Compound & Symmetry & Functional & Threshold energy hν for an absorption coefficient of 5 per μm (insulator, DMFT) [eV] & α$_{sol}$ (200 nm insulator film, DMFT) [%] & Optical absorption coefficient α at λ = 633 nm (DMFT) [per μm] & DMFT reflectance at 633 nm [%] & Paramagnetic band gap in the DMFT optical calculation [eV] & observed \\
\hline
NiO & Fm-3m & r2SCAN+DMFT at 600 K with no U on the anions & 4.4 & 0.00 & 0.0 & 11 & 3.0 & band gap 4.2 eV (probably optical gap) \\